Relaxed structures from a DFT study of Be on In's site next to P on In's site in InP (F-43m)

They can include metastable forms and reference structures, such as a clean host or a free molecule. Learned potentials proposed many of the starting structures, and made any amorphous part.

A periodic cell (BeIn126P129, charge +1), relaxed in HSE06:
256
Lattice="-11.8044 11.8044 11.8044 11.8044 -11.8044 11.8044 11.8044 11.8044 -11.8044" pbc="T T T"
In 11.83 8.942 -8.905
In 8.948 11.817 -8.942
P 7.375 7.379 -7.375
P 13.263 7.42 -7.41
P 10.332 10.336 -7.382
In 11.803 5.928 -5.92
In 17.699 5.906 -5.908
In 8.859 8.86 -5.908
In 5.934 11.804 -5.935
In 8.861 14.743 -5.928
P 13.278 4.442 -4.44
P 4.422 7.371 -4.423
P 10.321 7.376 -4.425
P 7.378 10.329 -4.429
P 4.442 13.274 -4.441
In 11.806 2.961 -2.96
In 8.838 5.891 -2.956
In 14.77 5.891 -2.954
In 5.901 8.851 -2.955
In 11.805 8.855 -2.954
In 2.961 11.797 -2.962
In 8.841 11.818 -2.954
In 5.878 14.784 -2.959
In 2.947 5.894 -2.943
P 7.379 1.478 -1.474
P 13.276 1.481 -1.477
P 4.392 4.394 -1.459
P 10.326 4.427 -1.479
P 16.254 4.405 -1.48
P 1.479 7.38 -1.469
P 7.363 7.364 -1.475
P 13.287 7.372 -1.482
P 4.429 10.327 -1.475
P 10.319 10.332 -1.48
P 1.48 13.269 -1.477
P 7.356 13.302 -1.478
P 4.372 16.287 -1.489
P 1.313 1.332 -1.295
Be 0.12 0.012 0.012
In 5.909 0.016 0.016
In 11.804 0.011 0.011
In 2.893 2.897 -0.005
In 14.765 2.943 -0.003
In 8.854 2.958 0.004
In 0.003 5.899 0.003
In 5.885 5.883 0.003
In 11.808 5.901 -0.01
In 2.961 8.85 0.01
In 8.843 8.85 -0.012
In 5.894 11.812 -0.003
In 11.799 11.807 -0.009
In 2.938 14.767 -0.01
P 1.313 -1.294 1.332
P 22.316 1.258 1.258
P 19.231 4.373 1.449
P 1.463 16.288 1.423
P 4.337 19.234 1.41
P 7.379 -1.474 1.477
P 13.276 -1.477 1.481
P 4.422 1.48 1.479
P 10.331 1.496 1.496
P 16.247 1.465 1.465
P 1.472 4.417 1.475
P 7.383 4.434 1.489
P 13.281 4.425 1.473
P -1.478 7.376 1.476
P 4.442 7.376 1.496
P 10.326 7.377 1.466
P 1.478 10.328 1.478
P 7.374 10.329 1.474
P -1.48 13.277 1.481
P 4.417 13.295 1.468
P 7.351 16.255 1.464
P -1.473 19.205 1.493
In -0.015 2.849 2.849
In 2.893 -0.005 2.897
In 14.765 -0.003 2.943
In 17.734 2.936 2.936
In 14.774 5.887 2.936
In -0.002 8.85 2.949
In 11.803 8.855 2.923
In 2.952 11.81 2.949
In 8.839 11.819 2.938
In -0.005 14.785 2.926
In 5.892 14.77 2.946
In 2.934 17.738 2.939
In 11.806 -2.96 2.96
In 8.854 0.005 2.958
In 5.899 2.953 2.953
In 11.807 2.979 2.979
In 2.948 5.892 2.951
In 8.86 5.914 2.96
In 5.924 8.854 2.977
In -2.966 11.804 2.966
In -2.957 17.709 2.96
P 13.278 -4.439 4.441
P 4.392 -1.459 4.394
P 10.326 -1.479 4.427
P 16.254 -1.48 4.404
P 19.231 1.449 4.373
P 1.472 1.476 4.417
P 7.383 1.489 4.434
P 13.281 1.474 4.425
P -1.458 4.369 4.368
P 4.439 4.435 4.435
P 16.246 4.415 4.415
P -4.418 7.368 4.419
P 1.473 7.372 4.423
P 13.279 7.381 4.409
P -1.475 10.331 4.426
P 4.431 10.332 4.434
P 10.332 10.33 4.41
P 1.474 13.302 4.407
P 7.373 13.289 4.425
P -1.479 16.235 4.427
P 4.411 16.25 4.409
P 10.339 4.485 4.484
P 7.43 7.393 4.483
In 11.803 -5.919 5.928
In 17.699 -5.907 5.905
In 8.838 -2.956 5.891
In 14.77 -2.953 5.891
In 2.947 -2.942 5.894
In 0.003 0.003 5.899
In 5.885 0.003 5.883
In 11.808 -0.01 5.9
In 14.774 2.937 5.887
In 2.948 2.951 5.892
In 8.86 2.96 5.914
In -5.885 5.888 5.887
In -0.005 5.866 5.866
In 5.908 5.913 5.913
In 11.865 5.944 5.944
In -2.945 8.846 5.898
In 14.719 8.797 5.944
In 2.942 8.853 5.899
In 8.879 8.926 5.942
In -5.935 11.797 5.94
In 0 11.817 5.89
In 5.9 11.818 5.906
In 11.737 11.781 5.946
In -2.961 14.754 5.905
In 2.95 14.768 5.896
P 7.375 -7.375 7.378
P 13.263 -7.41 7.42
P 4.422 -4.423 7.371
P 10.321 -4.425 7.376
P 1.479 -1.469 7.38
P 7.363 -1.475 7.364
P 13.287 -1.482 7.372
P -1.478 1.476 7.376
P 4.442 1.496 7.376
P 10.326 1.466 7.376
P -4.418 4.419 7.368
P 1.473 4.423 7.372
P 13.279 4.409 7.381
P 7.43 4.483 7.392
P -7.356 7.38 7.38
P -1.468 7.359 7.359
P 4.421 7.38 7.38
P -4.419 10.329 7.378
P 1.47 10.334 7.371
P 7.381 10.342 7.409
P -1.474 13.284 7.374
P 4.425 13.286 7.379
P -4.455 16.207 7.385
P 10.504 7.579 7.579
P 13.105 10.163 7.572
In 2.961 0.01 8.85
In 8.842 -0.011 8.85
In -2.945 5.899 8.846
In 14.719 5.944 8.796
In -0.002 8.845 8.845
In 11.83 -8.905 8.941
In 8.859 -5.907 8.859
In 5.901 -2.955 8.85
In 11.805 -2.954 8.855
In -0.002 2.95 8.85
In 11.803 2.923 8.855
In 5.924 2.977 8.854
In 2.942 5.899 8.853
In 8.879 5.943 8.926
In -5.882 8.862 8.862
In 5.883 8.856 8.856
P 11.792 8.901 8.901
In 8.945 11.746 8.856
In -2.944 11.808 8.857
In 2.944 11.807 8.851
In -5.943 14.727 8.863
In 5.941 14.722 8.858
In -8.95 11.807 9.007
P 13.105 7.573 10.163
P 10.332 -7.382 10.335
P 7.378 -4.429 10.329
P 4.429 -1.475 10.326
P 10.319 -1.48 10.332
P 1.478 1.479 10.328
P 7.374 1.474 10.329
P -1.475 4.426 10.33
P 4.431 4.434 10.332
P 10.332 4.41 10.329
P -4.419 7.378 10.328
P 1.47 7.371 10.334
P 7.381 7.409 10.342
P -7.364 10.332 10.332
P -1.469 10.331 10.331
P 4.419 10.331 10.331
P 10.644 10.282 10.281
P 7.444 13.225 10.32
In 8.945 8.856 11.745
In 8.948 -8.942 11.817
In 5.934 -5.934 11.804
In 2.961 -2.962 11.797
In 8.841 -2.953 11.817
In 5.894 -0.003 11.811
In 11.799 -0.009 11.806
In 2.952 2.95 11.81
In 8.838 2.938 11.819
In -2.966 2.966 11.803
In -5.935 5.94 11.796
In 0 5.89 11.817
In 5.9 5.906 11.817
In 11.737 5.946 11.78
In -2.944 8.857 11.808
In 2.944 8.851 11.806
In -8.95 9.007 11.807
In 5.924 11.793 11.792
P 7.444 10.321 13.224
P 4.442 -4.441 13.274
P 1.48 -1.477 13.269
P 7.356 -1.478 13.301
P -1.48 1.481 13.276
P 4.417 1.468 13.295
P 1.474 4.407 13.302
P 7.373 4.426 13.289
P -1.474 7.375 13.284
P 4.425 7.379 13.286
In 8.861 -5.928 14.743
In -5.944 8.864 14.727
In 5.941 8.859 14.722
In 5.878 -2.959 14.783
In 2.938 -0.01 14.767
In -0.005 2.926 14.784
In 5.892 2.946 14.769
In -2.961 5.906 14.753
In 2.95 5.896 14.767
P -1.479 4.427 16.234
P 4.411 4.409 16.25
P -4.455 7.385 16.207
P 4.372 -1.488 16.287
P 1.463 1.424 16.287
P 7.351 1.464 16.254
In 2.934 2.94 17.738
In -2.957 2.96 17.709
P 4.337 1.41 19.233
P -1.473 1.494 19.205

A periodic cell (BeIn126P129, net moment 1 μB), relaxed in HSE06:
256
Lattice="-11.8044 11.8044 11.8044 11.8044 -11.8044 11.8044 11.8044 11.8044 -11.8044" pbc="T T T"
P 13.283 7.376 -7.377
P 10.344 10.324 -7.388
In 11.802 5.899 -5.901
In 14.757 8.846 -5.895
In 8.85 8.854 -5.909
In 11.803 11.803 -5.898
In 8.862 14.741 -5.923
P 7.356 4.418 -4.42
P 10.321 7.376 -4.428
P 7.373 10.325 -4.431
In 11.801 2.95 -2.951
In 8.84 5.898 -2.952
In 5.888 8.842 -2.956
In 8.85 11.803 -2.951
In 5.897 14.763 -2.961
In 14.771 5.882 -2.947
In 11.804 8.846 -2.949
P 7.378 1.478 -1.472
P 4.357 4.36 -1.457
P 10.324 4.43 -1.477
P 16.259 4.393 -1.488
P 1.474 7.383 -1.476
P 7.348 7.355 -1.473
P 13.287 7.367 -1.478
P 4.425 10.331 -1.481
P 10.321 10.32 -1.476
P 1.48 13.281 -1.482
P 7.371 13.285 -1.481
P 4.414 16.245 -1.485
In 20.619 2.886 -0.159
In 5.905 -0.001 0
In 2.873 2.88 0.043
In 14.761 2.948 -0.006
In 8.851 2.961 0.008
In 5.863 5.869 0.003
In 11.801 5.904 0.001
In 17.719 5.876 -0.008
In 8.835 8.842 -0.002
In 14.759 8.846 0.001
In 2.952 8.859 0.004
In 0.01 11.809 0.011
In 5.9 11.806 -0.002
In 11.802 11.803 -0.003
In 2.949 14.761 -0.002
In 5.902 17.704 -0.001
In 2.938 20.664 0.028
P 22.234 1.357 1.22
P 16.261 1.461 1.434
P 19.22 4.362 1.425
P 7.378 -1.477 1.476
P 1.45 -1.434 1.452
P 4.42 1.46 1.485
P 10.33 1.484 1.48
P 1.464 4.441 1.465
P 7.376 4.441 1.49
P 13.282 4.425 1.471
P -1.477 7.383 1.475
P 4.428 7.382 1.482
P 10.324 7.381 1.476
P 16.242 7.362 1.47
P 1.491 10.337 1.492
P 7.372 10.328 1.473
P 13.278 10.325 1.474
P -1.483 13.281 1.481
P 4.424 13.283 1.474
P 10.326 13.278 1.472
P 1.469 16.24 1.47
P 7.376 16.228 1.477
In 20.709 -0.053 2.872
In 14.771 0.003 2.926
In 0.043 2.88 2.874
In 17.718 2.936 2.922
In 14.756 5.899 2.949
In -0.003 14.76 2.95
In 0.027 20.664 2.939
In 2.957 -0.03 2.958
In 8.853 0.006 2.95
In 5.899 2.959 2.953
In 11.802 2.968 2.961
In 2.956 5.909 2.957
In 8.847 5.933 2.979
In 0.003 8.859 2.953
In 5.908 8.859 2.971
In 11.794 8.862 2.957
In 2.98 11.804 2.981
In 8.848 11.804 2.953
In 5.904 14.748 2.957
In 2.952 17.702 2.953
P 7.382 -4.431 4.429
P 19.174 -4.424 4.423
P 4.439 -1.486 4.44
P 10.33 -1.471 4.423
P 16.231 -1.476 4.42
P 1.484 1.46 4.421
P 7.377 1.483 4.428
P 13.291 1.48 4.413
P 19.241 1.457 4.359
P -1.458 4.36 4.358
P 4.432 4.439 4.433
P 16.245 4.415 4.408
P 10.332 4.454 4.447
P 1.481 7.382 4.429
P 13.276 7.379 4.424
P -1.482 10.331 4.426
P 10.32 10.333 4.431
P 1.473 13.283 4.425
P 7.373 13.273 4.429
P -1.486 16.245 4.415
P 4.425 16.228 4.426
P 7.398 7.426 4.475
P 4.472 10.346 4.473
In 14.753 -2.956 5.902
In 8.855 -2.946 5.899
In 5.909 0.005 5.909
In 11.81 0.008 5.893
In 17.737 0 5.865
In 2.952 2.959 5.899
In 8.853 2.966 5.907
In 14.758 2.959 5.895
In 0.002 5.869 5.864
In 5.91 5.928 5.911
In 11.795 5.947 5.938
In 17.705 5.898 5.892
In -2.957 8.842 5.888
In 2.97 8.859 5.909
In 14.744 8.856 5.9
In -0.002 11.806 5.901
In 2.956 14.748 5.905
In 8.852 14.699 5.948
In -2.962 14.763 5.898
In 5.902 17.702 5.903
In 8.834 8.947 5.989
In 5.99 11.786 5.991
In 11.71 11.839 5.957
P -1.474 7.355 7.348
P 16.207 -4.451 7.387
P 4.429 -4.431 7.383
P 10.332 -4.42 7.373
P 1.475 -1.477 7.379
P 7.383 -1.473 7.384
P 13.282 -1.47 7.372
P -1.473 1.477 7.379
P 4.427 1.484 7.378
P 10.331 1.48 7.374
P 16.249 1.475 7.351
P -4.42 4.418 7.357
P 1.489 4.441 7.377
P 7.386 4.447 7.387
P 13.279 4.438 7.377
P 4.474 7.426 7.399
P 10.336 7.448 7.432
P -4.432 10.325 7.374
P 1.472 10.328 7.373
P 13.249 10.339 7.361
P -1.482 13.285 7.372
P 4.429 13.273 7.374
P 1.476 16.228 7.377
P 7.371 16.228 7.372
P 10.133 13.129 7.509
P 7.571 10.514 7.572
In 8.831 -5.884 8.832
In 14.766 0.006 8.839
In -2.952 5.898 8.841
In 2.978 5.933 8.847
In -0.003 8.842 8.836
In 5.988 8.947 8.834
In 2.952 11.804 8.849
Be 8.838 11.897 8.837
In 14.719 -5.938 8.86
In 5.898 -2.946 8.856
In 11.803 -2.943 8.85
In 2.949 0.006 8.854
In 8.857 0.007 8.858
In 0.007 2.961 8.852
In 5.906 2.966 8.854
In 11.805 2.957 8.853
In 8.863 5.931 8.863
In 14.731 5.932 8.857
In -5.91 8.854 8.851
In 11.768 8.982 8.922
In -2.952 11.803 8.851
In -5.924 14.741 8.863
In 5.947 14.699 8.853
P 7.508 13.129 10.133
P 10.249 10.702 10.25
P 10.309 -7.351 10.31
P 7.373 -4.42 10.332
P 4.422 -1.471 10.331
P 10.335 -1.469 10.336
P 1.479 1.484 10.33
P 7.373 1.48 10.332
P -1.478 4.43 10.325
P 10.329 4.433 10.33
P 4.446 4.454 10.333
P -4.429 7.376 10.322
P 1.475 7.381 10.324
P 7.431 7.448 10.336
P 13.25 7.428 10.332
P -7.389 10.324 10.345
P -1.477 10.32 10.322
P 4.431 10.333 10.32
P 1.472 13.278 10.327
In 5.957 11.839 11.71
P 11.651 11.834 11.651
In 11.788 -5.89 11.789
In 8.85 -2.943 11.804
In 5.892 0.008 11.811
In -2.952 2.95 11.802
In 2.96 2.968 11.803
In 8.852 2.957 11.806
In 0 5.904 11.802
In 5.937 5.947 11.796
In 11.799 5.919 11.8
In -2.95 8.846 11.805
In 2.956 8.862 11.795
In 8.922 8.982 11.769
In -0.003 11.803 11.803
P 7.36 10.339 13.249
P 7.371 -1.47 13.283
P 4.412 1.479 13.291
P 1.47 4.426 13.282
P 7.376 4.438 13.28
P -7.378 7.376 13.284
P -1.479 7.367 13.288
P 4.424 7.379 13.277
P 10.332 7.428 13.251
P 1.473 10.325 13.279
In 8.859 -5.938 14.72
In 8.856 5.932 14.732
In 5.9 8.856 14.745
In 5.901 -2.957 14.754
In 2.925 0.003 14.772
In 8.838 0.006 14.767
In -0.007 2.948 14.762
In 5.894 2.959 14.759
In -2.948 5.882 14.772
In 2.948 5.899 14.757
In -5.896 8.847 14.758
In 0 8.846 14.76
P 7.386 -4.451 16.207
P 4.419 -1.476 16.232
P 4.407 4.415 16.246
P 1.469 7.363 16.242
P 1.433 1.461 16.262
P 7.35 1.475 16.25
P -1.489 4.393 16.259
In 5.864 0 17.738
In 2.921 2.936 17.719
In -0.009 5.876 17.719
In 5.891 5.898 17.706
P 4.422 -4.424 19.175
P 4.358 1.457 19.241
P 1.424 4.363 19.221
In -0.159 2.887 20.62
In 2.872 -0.053 20.71
P 1.219 1.358 22.234

A periodic cell (BeIn126P129, charge -1), relaxed in HSE06:
256
Lattice="-11.8044 11.8044 11.8044 11.8044 -11.8044 11.8044 11.8044 11.8044 -11.8044" pbc="T T T"
In 11.886 9.016 -8.922
P 13.304 7.478 -7.403
P 10.313 10.344 -7.414
In 5.902 5.901 -5.903
In 11.828 5.967 -5.941
In 8.858 8.864 -5.918
In 8.867 14.739 -5.927
In 5.901 17.706 -5.902
P 7.361 4.417 -4.413
P 13.266 4.452 -4.441
P 16.247 7.34 -4.383
P 4.422 7.37 -4.422
P 10.325 7.387 -4.433
P 7.379 10.329 -4.433
P 4.438 13.289 -4.436
In 11.793 2.966 -2.961
In 8.847 5.903 -2.956
In 5.902 8.848 -2.951
In 11.815 8.868 -2.973
In 2.957 11.816 -2.957
In 8.888 11.808 -2.992
In 5.902 14.773 -2.951
In 5.876 2.935 -2.937
In 2.946 5.883 -2.948
In 14.755 5.884 -2.93
In 2.94 17.759 -2.911
P 13.269 1.482 -1.483
P 4.375 4.374 -1.455
P 10.304 4.418 -1.468
P 16.23 4.409 -1.459
P 1.484 7.384 -1.479
P 7.354 7.35 -1.465
P 13.268 7.377 -1.478
P 4.429 10.335 -1.48
P 10.326 10.323 -1.484
P 1.483 13.293 -1.473
P 7.396 13.281 -1.504
P 4.429 16.258 -1.467
P 7.302 1.449 -1.41
P 1.48 19.259 -1.423
In 2.788 2.897 -0.058
In 8.825 2.933 0.01
In 14.749 2.941 0.009
In 20.691 2.899 -0.006
In 5.868 5.854 0.008
In 11.788 5.901 -0.002
In 17.72 5.879 0.01
In 8.84 8.842 -0.009
In 14.755 8.848 -0.005
In 2.956 8.858 0
In 0.026 11.817 0.027
In 5.912 11.815 -0.014
In 11.8 11.805 -0.006
In 2.953 14.776 0.004
In 0.008 17.743 0.009
In 5.795 -0.043 0.078
P 1.287 -1.058 1.288
P 22.246 1.333 1.264
P 1.445 4.456 1.446
P 7.349 -1.485 1.507
P 4.121 1.377 1.537
P 10.325 1.475 1.481
P 16.227 1.467 1.479
P 7.295 4.339 1.503
P 13.272 4.429 1.475
P 19.204 4.394 1.468
P -1.48 7.384 1.485
P 4.426 7.374 1.475
P 10.292 7.351 1.48
P 16.235 7.371 1.473
P 1.495 10.332 1.495
P 7.374 10.329 1.468
P 13.27 10.32 1.473
P -1.474 13.293 1.483
P 4.432 13.288 1.47
P 1.481 16.254 1.482
P -1.424 19.259 1.481
P 2.711 0.007 2.715
In -0.06 2.898 2.789
In 17.711 -2.941 2.941
In 20.715 0.039 2.853
In 17.711 2.946 2.949
In 2.931 5.899 2.931
In 8.805 5.855 2.949
In 11.782 8.84 2.945
In 8.847 11.809 2.946
In 5.897 14.776 2.948
In -2.912 17.759 2.94
In 2.947 17.761 2.948
In 8.839 0 2.954
In 14.749 -0.004 2.952
In 5.791 2.831 2.987
In 11.797 2.959 2.958
In 14.751 5.905 2.951
In 0 8.858 2.956
In 5.901 8.853 2.951
In -2.957 11.816 2.957
In 2.966 11.815 2.967
In 0.004 14.776 2.954
In 5.905 -2.936 3.074
P 1.534 1.38 4.122
P 19.18 -4.421 4.424
P 10.326 -1.477 4.428
P 16.229 -1.477 4.427
P 13.279 1.484 4.431
P 19.211 1.461 4.388
P -1.456 4.375 4.376
P 4.41 4.424 4.41
P 10.325 4.438 4.441
P 16.231 4.427 4.423
P -4.423 7.371 4.423
P 1.475 7.374 4.426
P 7.373 7.373 4.429
P 13.273 7.382 4.426
P -1.481 10.335 4.43
P 4.44 10.333 4.44
P 10.318 10.327 4.42
P -4.437 13.289 4.438
P 1.469 13.288 4.433
P 7.37 13.288 4.419
P -1.468 16.258 4.429
P 4.418 16.258 4.419
P 4.514 -1.454 4.512
P 7.361 1.445 4.455
In 0.077 -0.042 5.796
In 2.986 2.832 5.791
In 5.914 -5.905 5.914
In 8.871 -2.969 5.918
In 14.754 -2.954 5.904
In 3.074 -2.935 5.904
In 11.798 0.006 5.902
In 17.723 0.006 5.881
In 8.841 2.95 5.897
In 14.751 2.969 5.912
In 0.007 5.855 5.869
In 5.899 5.892 5.899
In 11.795 5.931 5.927
In -2.952 8.849 5.903
In 2.951 8.853 5.902
In 8.852 8.854 5.914
In -0.014 11.815 5.913
In 5.921 11.809 5.922
In 11.797 11.802 5.902
In 8.855 14.748 5.902
In -2.951 14.773 5.902
In 2.948 14.776 5.897
In 5.978 -0.108 5.978
P 1.507 -1.485 7.349
P -1.411 1.45 7.303
P 1.502 4.34 7.296
P 10.351 -4.439 7.389
P 13.282 -1.466 7.375
P 4.454 1.444 7.36
P 10.333 1.489 7.384
P -4.414 4.417 7.362
P 7.382 4.435 7.382
P 13.286 4.46 7.398
P -1.466 7.351 7.354
P 4.428 7.373 7.374
P 10.344 7.424 7.419
P -4.434 10.329 7.38
P 1.468 10.329 7.375
P 7.404 10.34 7.405
P 13.269 10.333 7.38
P -1.505 13.281 7.397
P 4.418 13.288 7.37
P 10.317 13.272 7.371
P 7.381 16.22 7.382
P 7.472 -1.507 7.473
In 2.954 0 8.84
In 0.009 2.933 8.825
In 5.896 2.95 8.841
In -2.956 5.903 8.848
In 2.949 5.855 8.805
In -0.009 8.842 8.841
In 2.946 11.809 8.848
In 8.854 -5.907 8.855
In 5.918 -2.969 8.871
In 11.815 -2.945 8.856
In 8.906 0.009 8.906
In 11.808 2.971 8.858
In 8.857 5.925 8.858
In -5.919 8.864 8.859
In 5.913 8.854 8.853
In 11.779 8.945 8.933
In -2.993 11.808 8.889
In 8.915 11.784 8.915
In 5.901 14.748 8.855
P 10.32 -7.381 10.321
P 4.428 -1.476 10.326
P 1.481 1.475 10.325
P 7.384 1.489 10.333
P -1.469 4.418 10.305
P 4.441 4.438 10.325
P 10.337 4.451 10.338
P -4.433 7.387 10.325
P 1.479 7.351 10.293
P 7.418 7.423 10.344
P -7.415 10.344 10.314
P -1.484 10.323 10.327
P 4.419 10.327 10.319
P 7.37 13.272 10.318
P 7.389 -4.439 10.351
P 10.368 -1.476 10.369
P 10.482 10.512 10.483
Be 11.735 -11.722 11.735
In 11.78 -5.881 11.78
In 8.855 -2.945 11.815
In 5.902 0.006 11.799
In -2.962 2.965 11.793
In 2.958 2.959 11.797
In 8.858 2.971 11.808
In -0.003 5.901 11.789
In 5.926 5.931 11.796
In -5.942 5.967 11.828
In 2.945 8.84 11.783
In -2.973 8.868 11.815
In 8.933 8.945 11.779
In -0.006 11.805 11.801
In 5.901 11.802 11.798
In -8.922 9.016 11.887
P 7.375 -1.466 13.283
P -1.484 1.482 13.27
P 4.431 1.484 13.279
P 1.474 4.429 13.272
P -4.442 4.452 13.266
P 7.397 4.46 13.286
P -1.478 7.377 13.268
P 4.425 7.382 13.274
P -7.403 7.478 13.304
P 1.472 10.32 13.271
P 7.379 10.333 13.27
In 2.951 -0.004 14.749
In 0.009 2.941 14.75
In 8.855 -5.921 14.751
In 5.903 -2.954 14.755
In 5.912 2.969 14.751
In -2.93 5.883 14.755
In 2.95 5.904 14.751
In -0.005 8.848 14.756
P 4.426 -1.477 16.23
P 1.479 1.467 16.227
P -1.459 4.409 16.231
P 4.422 4.427 16.231
P -4.382 7.339 16.247
P 1.472 7.371 16.236
In 2.94 -2.941 17.712
In 5.88 0.006 17.723
In 2.949 2.946 17.712
In 0.01 5.879 17.721
P 4.423 -4.421 19.181
P 4.387 1.461 19.212
P 1.467 4.394 19.205
In 2.852 0.038 20.715
In -0.007 2.899 20.691
P 1.264 1.333 22.247
